First-principles data

CH$_2$C(CH)O/Ni(111) by RPBE//rev-vdW-DF2 (remark: the same calculation in rev-vdW-DF2 missed its lab check) => ΔE$_f$ (vs. CH$_4$(g), H$_2$O(g), H$_2$(g)) 5.24 eV
CH$_3$CHC/Ru(10-15) by r2SCAN+rVV10//rev-vdW-DF2 (remark: the same calculation in rev-vdW-DF2 missed its lab check) => energy of formation from CH$_4$(g) and H$_2$(g) 1.77 eV
chain-C6 adsorbed on Si-terminated NiSi2(111), chain-C6: a chain of bare carbon atoms by rev-vdW-DF2 (remark: this method missed its lab check; the surface itself rearranges) => energy of formation from CH$_4$(g) and H$_2$(g) 12.06 eV
atomic O adsorbed on Si-terminated C49-TiSi2(021) (axes a < c < b) by RPBE//rev-vdW-DF2 (remark: the same calculation in rev-vdW-DF2 missed its lab check) => energy of formation from H$_2$O(g) and H$_2$(g) -0.88 eV